Q: What does r2SCAN+rVV10 with PBEsol's Born charges and ε∞ give for TiO₂:Ge (rutile, 1 Ge_Ti in 8 f.u.) (P1̄ film in (101) orientation, in-plane lattice locked to RuO₂, ideal rutile coordinate system, one domain, fixed cell at 0 K) (remark: this method missed its lab check; undoped rutile TiO2 comes out much too soft)?
A: The minimum eigenvalue of the total (electronic + ionic) dielectric tensor is 106, the intermediate principal value of the static permittivity tensor is 130 and the largest principal component of the total (electronic + ionic) static dielectric tensor is 149.